First-principles data

β polymorph of Ga2O3 (C2/m) with 6.3×10²⁰ vanadium atoms per cm³ in place of 1.67% of its gallium atoms, periodic array of neutral dopants, site beside 6 O, at the undoped r2SCAN lattice, no spin-orbit coupling by TASK on r2SCAN geometries (remark: not checked against measurements) → mean energy of the majority-spin V d level in the conduction band above the valence band edge 5.67 eV, Ed,min − EV for the majority-spin V d level in the conduction band 5.56 eV, top of the majority-spin V d level in the conduction band above the valence band edge 5.77 eV, fractional occupation of the majority-spin V d level in the CB 0.0 %, fraction on V of the V d level in the majority-spin conduction band 66 %